Simulation summary

| Compound | Space group | Theory | Result |
|---|---|---|---|
| monoclinic Ni2Cu2AuZn2 intermetallic | C2/m, no. 12 | r²SCAN | unscreened plasma frequency 6.25 eV; Fermi velocity vF (rms) 6.38 ×10⁵ m/s; ρ0λ product 8.27 ×10⁻¹⁶ Ω m²; ħω_p,min 6.10 eV; maximum Drude plasma frequency 6.52 eV; resistivity–mean free path product along the best axis 7.52 ×10⁻¹⁶ Ω m² |
| DyCd3 | Cmcm | r²SCAN | unscreened plasma frequency 4.66 eV; Fermi velocity vF (rms) 6.63 ×10⁵ m/s; ρ0λ product 15.9 ×10⁻¹⁶ Ω m²; ħω_p,min 3.94 eV; maximum Drude plasma frequency 5.36 eV; resistivity–mean free path product along the best axis 11.8 ×10⁻¹⁶ Ω m² |
| cubic Yb2MnH6 (ytterbium manganese hydride) | Fm-3m, no. 225 | r²SCAN | unscreened plasma frequency 0.44 eV; Fermi velocity vF (rms) 0.22 ×10⁵ m/s; ρ0λ product 64.9 ×10⁻¹⁶ Ω m²; current spin polarisation P -100 % |
| orthorhombic Y3Rh2Ga9 intermetallic | Immm, no. 71 | r²SCAN | unscreened plasma frequency 3.07 eV; Fermi velocity vF (rms) 4.28 ×10⁵ m/s; ρ0λ product 26.0 ×10⁻¹⁶ Ω m²; ħω_p,min 2.78 eV; maximum Drude plasma frequency 3.59 eV; resistivity–mean free path product along the best axis 21.3 ×10⁻¹⁶ Ω m² |
| rhombohedral Mg2Ir3Sn intermetallic | R-3m, no. 166 | r²SCAN | unscreened plasma frequency 2.96 eV; Fermi velocity vF (rms) 3.15 ×10⁵ m/s; ρ0λ product 19.2 ×10⁻¹⁶ Ω m²; ħω_p,min 2.63 eV; maximum Drude plasma frequency 3.53 eV; resistivity–mean free path product along the best axis 15.4 ×10⁻¹⁶ Ω m² |
| orthorhombic Y2Co2IrB6 (yttrium cobalt iridium boride) | Cmmm, no. 65 | r²SCAN | unscreened plasma frequency 2.70 eV; Fermi velocity vF (rms) 2.77 ×10⁵ m/s; ρ0λ product 20.6 ×10⁻¹⁶ Ω m²; ħω_p,min 2.19 eV; maximum Drude plasma frequency 3.13 eV; resistivity–mean free path product along the best axis 16.3 ×10⁻¹⁶ Ω m² |
| hexagonal Hf3Rh2CuZn3 intermetallic | P-62m, no. 189 | r²SCAN | unscreened plasma frequency 3.33 eV; Fermi velocity vF (rms) 3.88 ×10⁵ m/s; ρ0λ product 19.4 ×10⁻¹⁶ Ω m²; ħω_p,min 2.51 eV; maximum Drude plasma frequency 4.55 eV; resistivity–mean free path product along the best axis 12.1 ×10⁻¹⁶ Ω m² |
| rhombohedral Ba8Pd3Pt intermetallic | R-3m, no. 166 | r²SCAN+rVV10 | unscreened plasma frequency 2.36 eV; Fermi velocity vF (rms) 4.69 ×10⁵ m/s; ρ0λ product 42.5 ×10⁻¹⁶ Ω m²; ħω_p,min 2.33 eV; maximum Drude plasma frequency 2.37 eV; resistivity–mean free path product along the best axis 42.0 ×10⁻¹⁶ Ω m² |
| YSb2 | Pnma | r²SCAN+rVV10 | unscreened plasma frequency 3.23 eV; Fermi velocity vF (rms) 4.45 ×10⁵ m/s; ρ0λ product 22.6 ×10⁻¹⁶ Ω m²; ħω_p,min 2.01 eV; maximum Drude plasma frequency 4.10 eV; resistivity–mean free path product along the best axis 15.5 ×10⁻¹⁶ Ω m² |
| tetragonal Zr4GeSb | P4/mcc, no. 124 | r²SCAN | unscreened plasma frequency 3.13 eV; Fermi velocity vF (rms) 4.53 ×10⁵ m/s; ρ0λ product 25.1 ×10⁻¹⁶ Ω m²; ħω_p,min 1.73 eV; maximum Drude plasma frequency 4.83 eV; resistivity–mean free path product along the best axis 11.7 ×10⁻¹⁶ Ω m² |
| YRh5P2 | Immm | r²SCAN | unscreened plasma frequency 3.55 eV; Fermi velocity vF (rms) 3.60 ×10⁵ m/s; ρ0λ product 15.5 ×10⁻¹⁶ Ω m²; ħω_p,min 3.21 eV; maximum Drude plasma frequency 4.02 eV; resistivity–mean free path product along the best axis 13.0 ×10⁻¹⁶ Ω m² |
| rhombohedral Pd8Sb3 (palladium antimonide) | R-3c, no. 167 | r²SCAN | unscreened plasma frequency 2.46 eV; Fermi velocity vF (rms) 3.30 ×10⁵ m/s; ρ0λ product 28.9 ×10⁻¹⁶ Ω m²; ħω_p,min 2.33 eV; maximum Drude plasma frequency 2.52 eV; resistivity–mean free path product along the best axis 27.9 ×10⁻¹⁶ Ω m² |
| tetragonal Ca2AgZn7 intermetallic | P-4m2, no. 115 | r²SCAN | unscreened plasma frequency 6.41 eV; Fermi velocity vF (rms) 7.98 ×10⁵ m/s; ρ0λ product 10.3 ×10⁻¹⁶ Ω m²; ħω_p,min 5.62 eV; maximum Drude plasma frequency 6.77 eV; resistivity–mean free path product along the best axis 9.03 ×10⁻¹⁶ Ω m² |
| hexagonal YbCdGe (ytterbium cadmium germanide) | P-62m, no. 189 | r²SCAN | unscreened plasma frequency 1.02 eV; Fermi velocity vF (rms) 2.66 ×10⁵ m/s; ρ0λ product 140 ×10⁻¹⁶ Ω m²; ħω_p,min 0.80 eV; maximum Drude plasma frequency 1.36 eV; resistivity–mean free path product along the best axis 82.7 ×10⁻¹⁶ Ω m² |
| tetragonal Ta2NiRu intermetallic | I4/mmm, no. 139 | r²SCAN | unscreened plasma frequency 5.59 eV; Fermi velocity vF (rms) 5.34 ×10⁵ m/s; ρ0λ product 9.02 ×10⁻¹⁶ Ω m²; ħω_p,min 4.17 eV; maximum Drude plasma frequency 6.17 eV; resistivity–mean free path product along the best axis 7.38 ×10⁻¹⁶ Ω m² |
| monoclinic Ca8Mg2Cu intermetallic | C2/m, no. 12 | r²SCAN | unscreened plasma frequency 3.19 eV; Fermi velocity vF (rms) 3.51 ×10⁵ m/s; ρ0λ product 19.1 ×10⁻¹⁶ Ω m²; ħω_p,min 3.08 eV; maximum Drude plasma frequency 3.35 eV; resistivity–mean free path product along the best axis 18.0 ×10⁻¹⁶ Ω m² |